* dissociative attachment of a free electron to SiHF$_{2}$Br (gas phase, products SiF$_{2}$Br⁻ and H): r2SCAN-D4//ωB97X-D3(BJ) (remark: not checked against measurements) thermochemical threshold at 0 K 1.32 eV